Calculated properties

LAK predicts that C1 Si1 Ta2 in P6_3/mmc, No. 194 has a density of electronic states g(E) within roughly 0.2 eV on either side of the Fermi level of 0.308 states/eV per atom.

DFT-HSE06 gives Ga3 Pt1 Y4 in Imm2, No. 44 (at 1.5 gigapascals) a density of electronic states g(E) within roughly 0.2 eV on either side of the Fermi level of 0.447 states/eV per atom.